Compound, Case, Method, Remark, Energy to detach one atom as an isolated adatom [eV]
Mg_4 cluster on the bare buckled-dimer Ge(100) surface in its p(2×2) cell, "lowest form found, unreacted with the surface", DFT (PBEsol), the same calculation in r2SCAN+rVV10 missed its lab check; may include a change of the surface itself; an atom lies within the surface; the flat form isn't level, 0.22